Calculated properties

compound & system & method & remark & transition level above valence band of amorphous InGaZnO4 (+2/+1) [eV] \\
\hline
interstitial Zn near the a-SiO2/a-InGaZnO4 interface in structure model 2 & depth of 0.7 Å in amorphous SiO2 from interface 1, 4 O neighbor(s) in charge state +2, 4 O neighbor(s) in charge state 0 & TASK & one site in one model; one charge is only metastable; includes a wider rearrangement of the stack; the same calculation in HSE06 missed its lab check & 2.49 \\